Computed values

the gas-phase dissociative ionization e⁻ + MoO2Cl(OEt) → MoO2Cl + OEt⁺ (rearranged) + 2 e⁻
functional: CCSD(T)//ωB97X-D3(BJ)
remark: not checked against measurements; some of this molecule's thresholds have a large triples correction
thermodynamic threshold (T = 0 K): 10.59 eV